Computed values

Within BEEF-vdW, ThMgBr$_{6}$ (space group P-31m) is found to have a c$_{33}$ of 52.98 GPa, a c$_{44}$ of 1.51 GPa, a highest Γ-point phonon frequency of the simulation cell of 271.1 1/cm and a ν$_{H}$ of 0.298.
Within DFT-PBEsol, BeCd2Te3 (space group P3m1) (+2.4% biaxial strain in the (0001) plane) is found to have a volume of 31 Å^3/atom.
Within DFT-HSE06, CaGeF$_{6}$ (space group Fm-3m) is found to have a theoretical energy band gap of 8.8 eV.
Within PET-OMat-S (machine-learned potential), AlInNa$_{2}$SeS$_{3}$ (space group P1) is found to have a volume of 26 Å^3/atom.